Simulation summary

crystal; system; method; remark; ¹⁷O quadrupolar coupling constant C_Q [MHz]
amorphous InGaZnO4; O atom (bonded to 1 Ga and 3 Zn at 1.87 to 2.15 Å), defect-free, quenched sample 2; HSE06 on r²SCAN geometries; "such values missed their lab check; a learned potential made the glass"; 2.66